First-principles data

| Compound | Space group | Case | Method | Result |
|---|---|---|---|---|
| Hf3GeO8 | #215 | Nb substitutional on Hf (Nb(Hf)) | hybrid DFT (HSE06) | E(0/+1) - E_VBM 3.10 eV; E_CBM - E(0/+1) 3.00 eV; E(-1/0) - E_VBM 4.87 eV; E_CBM - E(-1/0) 1.23 eV |
| β-distrontium silicate | - | (10-1) surface, terminated by 2 O over O, from the bulk band edges | hybrid DFT (HSE06) | E_vac − E_CBM 0.1 eV |
| polar orthorhombic zirconium oxide | - | Zr-site vacancy (V(Zr)) | hybrid DFT (HSE06) | E(+1/+2) - E_VBM 0.57 eV; E_CBM - E(+1/+2) 4.93 eV; E(0/+1) - E_VBM 1.38 eV; E_CBM - E(0/+1) 4.13 eV; E(-1/0) - E_VBM 1.55 eV; E_CBM - E(-1/0) 3.96 eV |
| ZrTi2Ga4 | #139 | (100) surface, terminated by 2 Ga over ZrTi2 | DFT (r2SCAN) | work function 4.7 eV |
| La3NbO7 | Cmcm | (110) surface, ending in half a plane of O over O, from the bulk band edges | DFT (r2SCAN) | E_vac − E_CBM 2.3 eV |
| zinc-blende GaAs | F-43m | In on Ga's site next to O on As's site | hybrid DFT (HSE06) | E(-1/+1) - E_VBM 0.86 eV; E_CBM - E(-1/+1) 0.49 eV |
| lithium orthogermanate | #63 | (111) surface, terminated by Li over O and 2 Li, from the bulk band edges | hybrid DFT (HSE06) | IP 6.0 eV |
| Sr2YSbO6 | #225 | - | DFT (r2SCAN) | cell volume per atom 14 Å³/atom |